Simulation summary

With r2SCAN+rVV10, we obtain for MgK₂Cl₄ in I4/mmm, tetragonal a formation energy of -2.28 eV/atom.
Calculations on Al₂GaP₃ in Cc, monoclinic with r2SCAN+rVV10 yield a formation energy of -0.65 eV/atom.
With r2SCAN meta-GGA, we obtain for Ti₃B₂ in P4/mbm, tetragonal a formation energy of -0.64 eV/atom.
With r2SCAN+rVV10, we obtain for Sn₂GaNb₅ in I4/mcm, tetragonal a formation energy of -0.34 eV/atom.
With r2SCAN meta-GGA, we obtain for Al₃₂O in P4̄3m, cubic (no spin) a formation energy of -0.11 eV/atom.
With r2SCAN+rVV10, we obtain for Dy2NiSb4 in P-4m2 a formation energy of -0.86 eV/atom.
Calculations on Ni₄CdO₈ in R3̄m, rhombohedral with r2SCAN meta-GGA yield a formation energy of -1.04 eV/atom.
Experiment gives TeO3 (R-3c) a formation enthalpy of -348 kJ/mol (298 K). Calculations on TeO3 in R-3c with HSE06 hybrid DFT yield a formation energy of -0.78 eV/atom.